First-principles data

r2SCAN+rVV10 gives the band of the antisymmetric deformation of CH3 bonded to C (mixed with the scissor of CH2 bonded to C and N; 5 modes per cell) at the reacting site after the step O-H* + SiMe3(NEt2) → O-SiMe2(NEt2)* + CH4 on amorphous SiO2 with 4.1 OH/nm² (A_cell = 1.5 nm²) (remark: such values missed their lab check in r2SCAN+rVV10; one small patch, and a learned potential made the glass; the product may have lower forms) a lowest harmonic frequency in the band of 1467 cm⁻¹ and a ν̃_harm of the band's highest-wavenumber component of 1499 cm⁻¹.